DFT results

compound & space group & case & functional & remark & result \\
\hline
cubic CdZnGa$_4$O$_8$ & F-43m & +2.4% uniaxial strain along [110] & DFT-PBE & - & calculated band gap E$_g$ 1.96 eV \\
PbGe2SiO8 & P3 & - & SevenNet-l3i5 (machine-learned potential) & - & ΔE$_f$ -1.59 eV/atom \\
hexagonal Ti$_2$SiGe & P-6m2 & -2.4% biaxial strain in the (0001) plane, other dimensions held & DFT-r2SCAN & doubtful & electronic density of states near the Fermi level (within about 0.2 eV) 0.337 states/eV per atom \\
orthorhombic Sn$_2$GeSiO$_8$ & Cmm2 & - & PBE+D3(BJ) & - & calculated band gap E$_g$ 1.00 eV \\